Simulation summary

## reaction of adsorbed Ir(CH$_2$CHCH$_2$) with adsorbed H to give adsorbed Ir and adsorbed CH$_3$CHCH$_2$ on the (211) surface of iridium
rev-vdW-DF2 results
remark: this method puts whole depositions too far uphill
Δ$_r$E for separately adsorbed species: 0.60 eV

## CHNH* dissociation into CH* and NH* on the Co/Si-terminated CoSi$_2$(110) surface
optB88-vdW//rev-vdW-DF2 results
remark: not checked against measurements
Δ$_r$E for separately adsorbed species: -0.49 eV

## the reaction CH3C(CH3)OH* → CH3C(CH2)OH* + H* on Ru(0001)
RPBE//rev-vdW-DF2 results
remark: not checked against measurements
Δ$_r$E for separately adsorbed species: -0.39 eV

## W (110), bare, reaction SiPh(OMe)3 → SiPh(OMe)2* + OMe* (SiPh(OMe)3 = trimethoxy(phenyl)silane), 1.13 nm² cell
optB88-vdW//r2SCAN+rVV10 results
remark: not checked against measurements
annealed-surface reaction energy, separated reactants to adsorbed products: -3.96 eV

## a-Al$_2$O$_3$ with a surface OH coverage of 7.2 per nm², reaction ZnEt2 → ZnEt* + Et* (ZnEt2 = diethylzinc), 1.11 nm² cell
ωB97M-V//r2SCAN+rVV10 results
remark: not checked against measurements; one patch of a glass that a learned potential made; other bonds change too; the product is barely a minimum; the slab has a lower form
ΔE, separated reactants → adsorbed products: 0.12 eV

## (2×1)-reconstructed Si(100) carrying one Cl on every dimer atom, etch step (*Si)SiCl3 + Cl2(g) → *SiCl + SiCl4(g) (Cl2 breaking the last Si-Si back bond; once the site has reacted with 2 Cl2; Ge in place of one of the site's Si neighbours), 1.18 nm² cell
rev-vdW-DF2//r2SCAN+rVV10 results
remark: not checked against measurements; includes the strain of a crowded layer
reaction energy ΔE = E(separated products) − E(separated reactants): -4.15 eV

## clean TiN(100), reaction MoCl5 → MoCl4* + Cl* at a full inhibitor layer of benzenethiol (bound by PhSH → C6H5S* + ½ H2; 2.8 per nm²), less one molecule per cell,, 1.78 nm² cell
optB88-vdW//r2SCAN+rVV10 results
remark: not checked against measurements; the inhibitors move aside, over an unknown barrier
ΔE, separated reactants → adsorbed products: -4.31 eV

## methylated amorphous SiO2 (a model of SiOCH), with 2.8 Si-CH3 and 1.4 OH per nm², reaction [C2H3O2]* + MoO2Cl2 → Cl* + [C2H3O2]MoO2Cl at a full inhibitor layer of acetic acid (bound by AcOH + OH* → C2H3O2* + H2O; 0.7 per nm²), 1.45 nm² cell
ωB97M-V//r2SCAN+rVV10 results
remark: not checked against measurements; one patch of a glass that a learned potential made; the slab may have a lower form
ΔE, separated reactants → adsorbed products: -0.43 eV
net reaction energy with reactants and products at infinite separation: 0.29 eV